First-principles data

formula  system  method  remark  log10 of the W(110)/Si3N4 uptake rate ratio at 150 °C  log10 of the W(110)/Si3N4 uptake rate ratio at 250 °C  log10 of the W(110)/Si3N4 uptake rate ratio at 350 °C
bare W(110) surface versus an amorphous Si3N4 surface with 4.3 NH2 per nm² and 4.3 NH per nm²  initial uptake of tetrakis(dimethylamido)hafnium after the inhibitor N,N-dimethylaniline (100 Pa; a layer with a one-molecule gap in each cell wherever it stays), 10 Pa precursor partial pressure  transition-state theory on r2SCAN+rVV10 (no better than guessing on published processes)  this method missed its lab check on sticking probabilities; first steps on ideal surfaces, not a film's selectivity; one patch of a glass that a learned potential made; the slab has a lower form; this approach missed its lab check on selectivity; uptake on W(110) is rough  0.7  0.7  0.5